formula; space group; system; theory; result
Zr2Ni2InSb (112) surface; I-42d; outermost layer 2 Zr, subsurface 2 Ni, from the bulk band edges; r2SCAN meta-GGA; VBM depth below vacuum 3.5 eV
SnPO3F; P2_1/c; v_{O}[0] center, site 4e at 0.21 0.73 0.71, O-rich; r2SCAN+rVV10; "unrelaxed defect formation energy 4.93 eV; net magnetic moment change Δμ 0.0 μB"
MoMn2P12 (10-1) surface; C2/c; outermost layer P, subsurface 3 P, from the bulk band edges; HSE06 hybrid DFT; electron affinity 4.9 eV
BiScTe3; R3m; Zr on Sc's site, in the growth that favours it most; r2SCAN+rVV10 with HSE06 band edges; "ΔE_f(q = +1) with the Fermi energy at the VBM -0.13 eV; ΔE_f(q = 0) with the Fermi energy at the VBM 0.73 eV; ΔE_f(q = -3) with the Fermi energy at the VBM 4.89 eV"